Ga2TeS (Ima2); GGA-PBE (remark: doubtful: the gap is so narrow that the bands may be crossed or inverted); calculated smallest direct gap 0.100 eV